Sn₂Pt₂Sr (space group #12) was studied in r2SCAN, where its electric field gradient Vzz at Sr equals -8.18 ×10²¹ V/m², its Sr-site field-gradient asymmetry parameter equals 0.12, its magnitude of CQ(Sr) equals 60.3 MHz, its position of the highest-frequency peak in the strontium NQR spectrum equals 10.0 MHz, its electric field gradient Vzz at Sn equals 15.5 ×10²¹ V/m² and its Sn-site field-gradient asymmetry parameter equals 0.10.

Within r2SCAN+rVV10 shifted to the HSE06 gap, PtSe₂O₅ (space group #15) is found to have a n∞ of 2.13, an ε_inf of 4.54, a RI at 589 nm of 2.21, a long-wavelength birefringence of 0.139, a birefringence Δn at 589 nm of 0.180 and a direct absorption onset at α = 1 μm⁻¹ of 3.07 eV.

IrSrO₃ (space group #63) was studied in r2SCAN, where its DOS at the Fermi level equals 0.27 per eV per atom.

Sr₂HF₁₀P (space group #2) was studied in HSE06, where its computed electronic band gap equals 8.94 eV.

Within r2SCAN, Al₂MnHf (space group #63) is found to have an unscreened Drude plasma frequency ħω_p of 3.24 eV, a smallest principal Drude plasma energy ħω_p of 2.79 eV, an energy of the lowest plasmon mode of 16.75 eV, a fraction of incident sunlight absorbed by an opaque specimen of 45 %, a visible light transmission (VLT) through a 10 nm film of 21 % and a width of the photon-energy range with hyperbolic dispersion of 0.00 eV.

HfZrP2S2 (space group Imm2) was studied in r2SCAN, where its imaginary part of the dielectric constant due to interband transitions at 3 eV equals 16 and its imaginary part of the dielectric constant due to interband transitions at 5 eV equals 13.

Within r2SCAN, Sn₃Ga₂Mg₄ (space group #2) is found to have an imaginary part of the dielectric constant due to interband transitions at 0.5 eV of 121, an imaginary part of the dielectric constant due to interband transitions at 0.75 eV of 48, an imaginary part of the dielectric constant due to interband transitions at 1 eV of 34, an imaginary part of the dielectric constant due to interband transitions at 1.25 eV of 28, an imaginary part of the dielectric constant due to interband transitions at 1.5 eV of 21 and an imaginary part of the dielectric constant due to interband transitions at 2 eV of 15.

Y₂CeCaN₄ (space group #10) was studied in r2SCAN, where its formation energy equals -1.71 eV atom⁻¹.

Within r2SCAN+rVV10 shifted to the HSE06 gap, ZnCd₂Se₂S (space group #36) is found to have a computed absorption onset energy minus bandgap of 0.07 eV, a direct absorption onset at α = 10 μm⁻¹ of 3.48 eV, a direct-transition absorption coefficient α(589 nm) of 1.2 per μm and a photovoltaic efficiency limit of a 0.5 μm film from direct optical transitions of 20.1 %.

Within r2SCAN, Ca3Pd3Zn (space group Cmcm) is found to have a ρλ along the worst axis of 24.3 ×10⁻¹⁶ Ω m².

K5(CN2)3 (space group Im-3m) was studied in HSE06, where its computed electronic band gap equals 0.00 eV.

Within r2SCAN, Zn₄As₂P (space group #227) is found to have an imaginary part of the dielectric constant due to interband transitions at 3 eV of 12 and an imaginary part of the dielectric constant due to interband transitions at 5 eV of 11.

Zn₃Ru₂Y₂ (space group #12) was studied in r2SCAN, where its bulk modulus equals 101 GPa.

Within r2SCAN, GaFe₃Nb₂ (space group #194) is found to have a 11 component of the elastic stiffness tensor in Voigt notation of 329 GPa, a 12 component of the elastic stiffness tensor in Voigt notation of 103 GPa, a 13 component of the elastic stiffness tensor in Voigt notation of 78.6 GPa, a 33 component of the elastic stiffness tensor in Voigt notation of 302 GPa and a 44 component of the elastic stiffness tensor in Voigt notation of 56.5 GPa.

CoLaN₃ (space group #65) was studied in r2SCAN, where its 2p-projected electron count per N site in the occupied bands equals 3.6 and its occupied N 2p band center relative to the Fermi level equals -4.94 eV.

Within r2SCAN, calcium titanium trioxide (space group #99) is found to have a conduction-band effective mass parallel to the ab plane of 0.50 m_0 and an electron effective mass me* along the c direction of 9.9 m_0.